DFT results

With PET-OMat-S (machine-learned potential), we obtain for Pb4MnSe4Te (I-4) (remark: without LO-TO splitting) a top zone-centre optical mode of 198 1/cm. Calculations on C2H2N2S2 (Pbca) (at 3 GPa) with CHGNet 0.3.0+D3(BJ) (machine-learned potential) (remark: without LO-TO splitting) yield a top zone-centre optical mode of 2964 1/cm. Calculations on Ta2NbGe3C6 (P3m1, no. 156) with MACE-MPA-0 (machine-learned potential) (remark: without LO-TO splitting) yield a top zone-centre optical mode of 620 1/cm. With PET-OMat-S (machine-learned potential), we obtain for In2SnGeTe4 (P2/m, no. 10) (remark: without LO-TO splitting) a top zone-centre optical mode of 132 1/cm. With PBEsol, we obtain for zinc metasilicate (ZnSiO3) (R3c, no. 161) (remark: without LO-TO splitting) a top zone-centre optical mode of 813 1/cm. Calculations on Ga4AlN2As3 (Imm2, no. 44) with PBEsol (remark: without LO-TO splitting) yield a top zone-centre optical mode of 505 1/cm. With rVV10, we obtain for C6F4Cl2 (P2_1/c, no. 14) (remark: without LO-TO splitting) a top zone-centre optical mode of 1584 1/cm. Calculations on C32H30O8S2 (P-1, no. 2) (at 1 GPa) with PET-OMAD-S+D3(BJ) (machine-learned potential) (remark: without LO-TO splitting) yield a top zone-centre optical mode of 3118 1/cm. With PBEsol, we obtain for SrMnInP (P4/nmm) (remark: without LO-TO splitting) a top zone-centre optical mode of 383 1/cm. With PBEsol, we obtain for cubic zirconia (Fm-3m, no. 225) (remark: without LO-TO splitting) a top zone-centre optical mode of 566 1/cm. Experimentally, ZrO2 (monoclinic, P21/c) has a highest zone-centre phonon of 757 cm⁻¹ (highest Raman-active mode, Raman spectroscopy). Calculations on C48H20Cl4 (P-1, no. 2) (at 4 GPa) with r2SCAN+D3(BJ) (remark: without LO-TO splitting) yield a top zone-centre optical mode of 3327 1/cm. With PBEsol, we obtain for Co3IrGe4 (C2/m) (remark: without LO-TO splitting) a top zone-centre optical mode of 324 1/cm. Calculations on SnW2O8 (P-3m1) with MACE-MPA-0+D3(BJ) (machine-learned potential) (remark: without LO-TO splitting) yield a top zone-centre optical mode of 1006 1/cm. Calculations on a sheet of cadmium bromide (CdBr2) (-1% uniaxial strain in its plane, at right angles to a shortest lattice vector) with LDA (remark: without LO-TO splitting) yield a top zone-centre optical mode of 190 1/cm. Calculations on Cu4Al3Sn3 (P3m1) with MACE-MPA-0 (machine-learned potential) (remark: without LO-TO splitting) yield a top zone-centre optical mode of 242 1/cm. Calculations on SrMnHgGa2 (P4/mmm, no. 123) with SevenNet-0 (machine-learned potential) (remark: without LO-TO splitting) yield a top zone-centre optical mode of 250 1/cm. With SevenNet-0 (machine-learned potential), we obtain for LaErCu2Si2 (P-3m1, no. 164) (remark: without LO-TO splitting) a top zone-centre optical mode of 277 1/cm. Calculations on Pt2Pd2Ni5 (C2/m) with MACE-MPA-0 (machine-learned potential) (remark: without LO-TO splitting) yield a top zone-centre optical mode of 229 1/cm. With SevenNet-0 (machine-learned potential), we obtain for EuCo4P3 (P4/mmm, no. 123) (remark: without LO-TO splitting) a top zone-centre optical mode of 371 1/cm. Calculations on Fe6Mn5Ni (Immm, no. 71) with PBEsol (remark: doubtful; without LO-TO splitting) yield a top zone-centre optical mode of 271 1/cm. With MACE-MPA-0 (machine-learned potential), we obtain for LuInC3N6 (R3) (remark: without LO-TO splitting) a top zone-centre optical mode of 2137 1/cm. Calculations on Li3WO3H3 (R3, no. 146) with vdW-DF (remark: without LO-TO splitting) yield a top zone-centre optical mode of 1545 1/cm. Calculations on VCrCo6 (P-6m2) with PBEsol (remark: without LO-TO splitting) yield a top zone-centre optical mode of 322 1/cm. Calculations on germanium (Ge) (C2/m, no. 12) with r²SCAN (remark: without LO-TO splitting) yield a top zone-centre optical mode of 310 1/cm. Experiment gives Ge (diamond, Fd-3m) a highest zone-centre phonon of 300.7 cm⁻¹ (single crystal, 298 K, Raman scattering). Calculations on Mo2SSe3 (P3m1) (+3% biaxial strain in the (0001) plane, other dimensions held) with PET-OMat-S+D3(BJ) (machine-learned potential) (remark: without LO-TO splitting) yield a top zone-centre optical mode of 420 1/cm. Calculations on RhNi7 (Fm-3m, no. 225) with PBEsol (remark: without LO-TO splitting) yield a top zone-centre optical mode of 314 1/cm. Calculations on Co4PdAl5 (P4/mmm, no. 123) with PET-OMat-S (machine-learned potential) (remark: without LO-TO splitting) yield a top zone-centre optical mode of 389 1/cm. Calculations on ScCdGa (P-6m2, no. 187) with MACE-MPA-0 (machine-learned potential) (remark: without LO-TO splitting) yield a top zone-centre optical mode of 204 1/cm. With r²SCAN, we obtain for MgAuZn2Ge (I4mm, no. 107) (remark: without LO-TO splitting) a top zone-centre optical mode of 240 1/cm. Calculations on calcium thioaluminate (CaAl2S4) (I422, no. 97) (-0.8% uniaxial strain along [100]) with PBEsol (remark: without LO-TO splitting) yield a top zone-centre optical mode of 508 1/cm. Calculations on MgIr2Ge2 (Pmmn, no. 59) with PET-MAD-S 1.6 (machine-learned potential) (remark: without LO-TO splitting) yield a top zone-centre optical mode of 317 1/cm. Calculations on C4H10O (P1, no. 1) with rVV10 (remark: without LO-TO splitting) yield a top zone-centre optical mode of 3296 1/cm.